Calculated properties

ωB97M-V//ωB97X-D3(BJ) predicts that gas-phase cleavage of AsCl<sub>2</sub>(SH)⁺ into AsCl<sub>2</sub> and SH with charge retention on SH (remark: not checked against measurements) has a reaction energy for dissociation at 0 K of 3.14 eV.

r2SCAN+rVV10 gives hydroxylated wurtzite ZnO(0001), with 5.6 bridging OH per nm², after adsorbing 3.7 HF per nm² (1.08 nm² cell) (remark: a rebuilt layer, which a real surface needn't reach; the polar slab has an unscreened field) a Q<sub>Bader</sub> (mean) of added H bound to 1 O of 0.65 e and an average H-O distance for added H with 1 bonded O neighbors of 0.989 Å.

r2SCAN on r2SCAN+rVV10 geometries gives a surface Rh atom (bonded to 9 Rh, and to C and Al of the adsorbate; 0.2 Å above the adsorbate-free surface's top heavy atom) beside intact adsorbed AlMe2(OiPr) on adsorbate-free Rh (111) facet (adsorbed at a surface density of 1.01 × 10¹⁴ per cm²) (remark: partly dissociated, with a bond stretched by over 18%; at best metastable, as a reacted form is lower) a ground-state Bader charge of Rh of -0.20 e and a Q<sub>Bader</sub> of Rh (final state, incl. core-hole charge) of -0.27 e.

r2SCAN+rVV10 gives single Sc atom on suspended single-layer GaS with one V_S in the top face (activated state for permeation through the membrane) a height above the mid-plane of the sheet of -0.75 Å, an electrons lost by Sc according to Bader charge analysis of 1.53 e, a Sc magnetic moment (Hirshfeld) of 0.17 Bohr magnetons, a M<sub>tot</sub> of 1 Bohr magnetons, a shortest Sc-S distance of 2.51 Å and a shortest Sc-Ga distance of 2.59 Å.

HSE06//r2SCAN+rVV10 gives the reaction N(surface) + 3 HCl(g) → 3 Cl(surface) + NH3(g) on initially bare GaN(10-10) with 1.0 N per nm² removed and 3 Cl put in place of each (surface area of 0.99 nm² per cell) (remark: not checked against measurements) a mean energy change of the reaction on going from zero to this coverage of -4.21 eV.

HSE06 hybrid DFT predicts that the N–Si complex (N<sub>O</sub>–Si<sub>Hf</sub>) in HZO (HfZrO<sub>4</sub>) (Pc, No. 7) (atomically ordered alloy, global-minimum geometry for each charge state q) (remark: the supercell may bias an open shell's anisotropy; its two charges lie on unlike sites or axes; not checked against measurements) has a CTL (+2/-1) referenced to the valence band edge, cell volume changed hydrostatically by +1.5% of 2.183 eV, a CTL (+2/-1) referenced to the valence band edge, -2% in-plane biaxial strain on (001) of 2.259 eV, a CTL (+2/-1) referenced to the valence band edge, +2% in-plane biaxial strain on (001) of 2.200 eV and a (+2/-1) charge transition level above the VBM at +1% strain under uniaxial stress along [100] of 2.235 eV.

transition-state theory on rev-vdW-DF2//r2SCAN+rVV10 predicts that H2 adsorbed on a full inhibitor layer of ethanol (bound by EtOH + OH* → C2H5O* + H2O; 4.1 per nm²) on amorphous TiO2 with 4.1 OH per nm² (1.46 nm² cell, gas at 10 Pa) (remark: r2SCAN+rVV10 missed its lab check on layers' densities and losses; one patch of a glass that a learned potential made) has a log10 of the equilibrium site occupancy (fraction of sites) by the intact molecule at 250 °C, neglecting reactions of -7.6.

RPBE ΔSCF on r2SCAN+rVV10 geometries gives a surface Mo atom (bonded to O and 10 Mo, and to C of the adsorbate; 1.1 Å below the adsorbate-free surface's top heavy atom) beside intact adsorbed benzaldehyde on (110) surface of molybdenum with a 2×1 superstructure of oxygen in threefold hollows at half-monolayer coverage (adsorbed at a surface density of 0.89 × 10¹⁴ per cm²) (remark: its lab check passed, but had no case like this) a Mo 3d5/2 BE (vs. E<sub>F</sub>, one-point calibration to experiment) of 227.83 eV and a XPS chemical shift of Mo 3d5/2 from the substrate component of -0.07 eV.

LAK on r2SCAN geometries predicts that an In atom (neighbours O at 2.07, 2.10, 2.11, 2.12 and 2.20 Å; nearest metal Ga at 3.11 Å; 5.01 Å from the defect) at an O vacancy (charge +1; the missing O was bonded to 3 In; nearest metals In at 1.7 Å, In at 2.2 Å, In at 2.3 Å, Ga at 3.1 Å and Zn at 3.4 Å) in a-InGaZnO (In:Ga:Zn = 2:3:1) (remark: a learned potential made the glass; this form is never the stable one in HSE06) has a N<sub>s</sub>↑ − N<sub>s</sub>↓ in the atom's PAW sphere of 0.004 electrons, a p-orbital spin population in the atom's PAW sphere of 0.003 electrons and a d-orbital spin population in the atom's PAW sphere of 0.001 electrons.

rev-vdW-DF2 gives Al(CH3)2Cp adsorbed on Al-terminated RuAl(100) (remark: this method missed its lab check) a formation energy (against Al(CH3)2Cp(g)) of -1.62 eV and an E<sub>form</sub> (ref. Al(s), CH<sub>4</sub>(g), H<sub>2</sub>(g)) of 5.42 eV.

harmonic transition-state theory on optB88-vdW//rev-vdW-DF2 gives the dissociation of adsorbed SiH<sub>2</sub>Cl<sub>2</sub> into adsorbed SiH<sub>2</sub>Cl and adsorbed Cl on the Ru/Si-terminated (110) surface of CsCl-type RuSi (remark: the same calculation in rev-vdW-DF2 missed its lab check on barriers; it probably has a faster way to split) a 200 °C forward rate constant, log10(k/s⁻¹) of 3.6, a 300 °C forward rate constant, log10(k/s⁻¹) of 5.2, a 400 °C forward rate constant, log10(k/s⁻¹) of 6.3, a log10 of the reverse reaction rate per site in s⁻¹ at unit coverages and 300 °C of 6.9 and a reactive sticking coefficient at 300 °C (log10) of 0.0.

r2SCAN+rVV10 predicts that the reaction SiMe3(NMe2) → C5H14NSi* + H* (by C-H scission; SiMe3(NMe2) = (dimethylamino)trimethylsilane) on bare (100) face of copper (A = 1.01 nm² per cell) has a d<sub>TS</sub>(C–H) of the bond cleaved in the reaction of 1.65 Å, a lower limit on the imaginary-mode wavenumber at the TS of 991 1/cm and a zero-point correction to the TS energy referenced to the separated reactants of -0.17 eV.

HSE06 hybrid DFT predicts that H at an interstitial site in zinc-blende SiGe (chemically ordered alloy, total spin moment of 1 μ_B in the 0 charge state and 0 μ_B in the -1 charge state) (remark: one charge is never the lowest (negative U); such barriers missed their lab check, and real ones can be far lower) has a Marcus barrier for electron capture in charge state 0 of 1.34 eV and a hole capture barrier from Marcus theory (initial charge state -1) of 0.01 eV.

DFT (PBEsol) gives wurtzite AlN with 25% Lu on the cation sublattice (zero pressure, single Al<sub>36</sub>Lu<sub>12</sub>N<sub>48</sub> SQS realization, lowest switching path found with all atoms free to move independently, 48 f.u.) (remark: not checked against measurements) a polarisation switching barrier of 70.3 meV per formula unit.

rev-vdW-DF2 predicts that the splitting of SiCl<sub>3</sub>N(CH<sub>3</sub>)<sub>2</sub>* into N(CH<sub>3</sub>)<sub>2</sub>* and SiCl<sub>3</sub>* on the NiSi<sub>2</sub>(111) surface with silicon as the outermost layer (remark: not checked against measurements) has a reaction energy relative to isolated adsorbed species, without coadsorbate interactions of -0.75 eV.

HSE06+rVV10 on r2SCAN+rVV10 geometries predicts that a single Pt adatom on suspended graphene with one C vacancy, biaxially stretched by 4% (remark: not checked against measurements; leaving the opening costs more) has a through-plane migration barrier across the sheet from the landing site of 1.54 eV.

rev-vdW-DF2 gives Si-terminated Mo<sub>3</sub>Si(110) with subsurface interstitial O (oxygen overlayer of 4.4 atoms/nm² (3 per cell), most loosely bound atom at its most stable interstitial site within a depth of 2.15 Å, others left adsorbed) (remark: a host atom moved far off its site) a largest O-induced displacement of a host atom (all O atoms in the cell combined) of 1.31 Å and a total strain energy of the substrate in the simulation cell, arising from all its O atoms of 2.92 eV.

r2SCAN+rVV10 gives the reaction C6H6N* + H2 → aniline + H* at a full inhibitor layer of aniline (bound by aniline + OH* → C6H6N* + H2O; 4.5 per nm²) on amorphous Al<sub>2</sub>O<sub>3</sub> surface with an OH density of 7.2 nm⁻² (A = 1.11 nm² per cell) (remark: this method missed its lab check on layers' densities and losses; one patch of a glass that a learned potential made; the slab has a lower form) an activation energy from the adsorbed state of 1.71 eV, a ΔE<sub>TS</sub> (vs. separated reactants) of 1.65 eV, a reaction energy to the adsorbed products, relative to the separated reactants of 1.03 eV, a ΔE<sub>rxn</sub> (separated reactants → separated products) of 1.55 eV and a by-product desorption energy of 0.52 eV.

rev-vdW-DF2 gives Ta(C<sub>2</sub>H<sub>5</sub>)(CH<sub>3</sub>)<sub>3</sub>Cl/Al<sub>3</sub>Ta(110) (Al-terminated) (remark: this method missed its lab check) a formation energy w.r.t. Ta(s) + CH<sub>4</sub>(g) + HCl(g) + H<sub>2</sub>(g) of 2.01 eV.

r2SCAN ΔSCF on r2SCAN+rVV10 geometries predicts that a surface Al atom (bonded to 3 N, and to F of the adsorbate; 0.1 Å above the adsorbate-free surface's top heavy atom; one of 2 alike) beside reacted NF3 (split into N (on N) and 3 × F (on Al)) on clean AlN(10-10) surface (adsorbed at a surface density of 1.08 × 10¹⁴ per cm²) (remark: its lab check passed, but had no case like this; other products may be lower) has a XPS chemical shift of Al 2p3/2 from the substrate component of 0.64 eV, an initial-state part of BE(Al 2p3/2) − BE(substrate Al 2p3/2) of 0.13 eV and a ΔBE_final(Al 2p3/2) vs. substrate peak of 0.51 eV.

ωB97M-V//ωB97X-D3(BJ) predicts that gaseous Co(allyl)(CO)3 (name: (allyl)tricarbonylcobalt) (remark: not checked against measurements; the double hybrid and the other functionals disagree) has a vertical ionization energy of 7.48 eV, an AIE of 6.75 eV and an AEA with rearrangement upon electron attachment of 0.65 eV.

LC-ωPBE-D3(BJ)/SMD//B3LYP-D4 with no outer waters gives the aqueous conversion of [TaO(C2H4NO2)(OH)2(H2O)] (distorted octahedral, singlet, ligand bound by 1 amine N and 1 carboxyl O) to [Ta(C2H4NO2)(OH)4] (octahedral, singlet, ligand bound by 1 amine N and 1 carboxyl O) (balanced by liquid water; ligand, in any protonation state: glycinate) (remark: not checked against measurements) a standard Gibbs free energy change at 25 °C of -10.8 kJ mol⁻¹.

rev-vdW-DF2 gives PF<sub>3</sub> on CO-precovered Ru(0001) (5.9 CO/nm²) (in-plane cell area 1.02 nm²) (remark: this method missed its lab check on clean surfaces) an adsorption energy, with more negative values meaning stronger binding of -1.74 eV and an adsorption energy penalty vs. the clean surface (positive = weaker binding) of 0.07 eV.

DLPNO-CCSD(T)/CBS//B3LYP-D4 plus ωB97M-V/SMD solvation predicts that the acid hydrolysis of the Si–C bond in Si(OH)<sub>3</sub>-CH<sub>2</sub>SiH<sub>3</sub> (a cluster model of SiC or SiCO) by H<sub>3</sub>O⁺ in aqueous solution (dissociative reaction path, 1 M etchant, 2 added explicit waters) (remark: this method missed its lab check; probably too high, as the hydronium must stay beside the bond) has a Gibbs free energy barrier at 25 °C (largest rise from the reactants or any preceding minimum) of 155.7 kJ mol⁻¹ and a log10(k<sub>Eyring</sub>/s⁻¹) per bond at 25 °C with 1 mol/L etchant of -14.5.

optB88-vdW//rev-vdW-DF2 gives the reaction Ta(NH)F3* → Ta(NH)F2* + F* on N-terminated ε-TaN(10-11) (remark: this method puts whole depositions too far uphill) a reaction energy relative to isolated adsorbed species, without coadsorbate interactions of -0.52 eV.

ωB97M-V//ωB97X-D3(BJ) gives gaseous TaF2(NH2) (name: amidodifluorotantalum) a Ta 5d contribution to the orbital occupied by the extra electron at the optimized anion geometry of 83 %, a Ta 6s contribution to the orbital occupied by the extra electron at the optimized anion geometry of 9 % and a r<sub>rms</sub> of the extra electron's orbital in the relaxed anion of 1.5 Å.

transition-state theory on optB88-vdW//r2SCAN+rVV10 gives the reaction Ru(tmm)(CO)3 → Ru(tmm)(CO)2* + CO (Ru(tmm)(CO)3 = tricarbonyl(trimethylenemethane)ruthenium) at a full inhibitor layer of butylphosphonic acid (bound by BuPO3H2 + OH* → PC4H10O3* + H2O; 5.6 per nm²), less one molecule per cell, on Cu<sub>2</sub>O(100) model of the Cu native oxide, with 5.6 bridging OH sites per nm² (10 Pa gas pressure, 1.43 nm² cell) (remark: not checked against measurements; a structure isn't fully relaxed; a surface atom is drawn up, over an unknown barrier; from a constrained structure, not a true saddle; the final products' energy is unknown; the reference layer relaxed to a lower form; with estimated vibrations) a log10(net TOF / s⁻¹) at 150 °C, without competing reactions of -40.3, a log10(net TOF / s⁻¹) at 250 °C, without competing reactions of -32.8 and a log10(net TOF / s⁻¹) at 350 °C, without competing reactions of -27.7.

a collision-limit estimate on ωB97M-V//PBE0-D3(BJ) predicts that the gas-phase reaction TiBr4 → TiBr3 + Br (remark: not checked against measurements; unsure, as CCSD(T) disagrees) has a maximum possible log10 k∞ at 200 °C, k∞ in s⁻¹ of -12.4, a maximum possible log10 k∞ at 300 °C, k∞ in s⁻¹ of -7.2 and a maximum possible log10 k∞ at 400 °C, k∞ in s⁻¹ of -3.5.

r2SCAN ΔSCF on r2SCAN+rVV10 geometries gives an N atom (in C2H9N2Si; bonded to 2 C and Si) of the adsorbed product of the step N-SiH(NMe2)2* + NH3 → N-SiH(NH2)(NMe2)* + HNMe2 (earlier: SiH(NMe2)3 binds at N-H and loses NMe2 as HNMe2) on β-Si<sub>3</sub>N<sub>4</sub>(0001) (6.0 NH<sub>2</sub>/nm², 6.0 NH/nm²) (adsorbed at a surface density of 0.67 × 10¹⁴ per cm²) (remark: its lab check passed, but had no case like this; the product may have lower forms) a N 1s BE (vs. E<sub>vac</sub> of the adsorbate-free surface, one-point calibration to experiment) of 402.61 eV, a XPS chemical shift of N 1s from the substrate component of 2.19 eV, an initial-state part of BE(N 1s) − BE(substrate N 1s) of 1.28 eV and a ΔBE_final(N 1s) vs. substrate peak of 0.91 eV.

r2SCAN+rVV10 gives a free-standing (001) slab of tetragonal (P42/nmc) HfO<sub>2</sub> with 6 cation layers (orientation given for a 3.6 × 3.6 × 5.2 Å bulk cell, each surface carrying 1 adsorbed HF per 25 Å²) (remark: not checked against measurements; the film left that phase as it relaxed, and what it became depends on the search; sensitive to the arrangement of H) an avg. bond length of OH bound to 2 cations (lower-E<sub>vac</sub> face) of 2.14 Å and an average Bader charge of OH bonded to 2 cations on the surface with the lower vacuum level of -0.65 e.

CCSD(T)//PBE0-D3(BJ) gives the gas-phase reaction SOCl2 → SOCl + Cl (remark: not checked against measurements) a bond dissociation enthalpy (BDE) at 298 K of 205.9 kJ mol⁻¹.

DD-PBE0 on HSE06 geometries gives the C–H complex (C<sub>i</sub>–H<sub>i</sub>) in carbon (C) (Fd-3m, No. 227) (charge 0, spin 1/2, about Cs symmetry, nucleus: C with 3 C at 1.32 to 1.42 Å, part of the defect and with the most spin) an A<sub>iso</sub>(¹³C) of 78.8 MHz, a dipolar ¹³C hyperfine coupling constant T (A∥ = a<sub>iso</sub> + 2T) of 79.0 MHz and a site spin magnetisation (Voronoi-cell integration) of 0.656 electrons.